Simulation summary

| Formula | Method | Shortest bond from adsorbate C to surface Cu [Å] | Longest C-C bond length within the adsorbate [Å] | C-N bond length within the adsorbate [Å] |
|---|---|---|---|---|
| CH3C(CH2)NH2 adsorbed on the Cu(111) surface | rev-vdW-DF2 | 2.22 | 1.50 | 1.35 |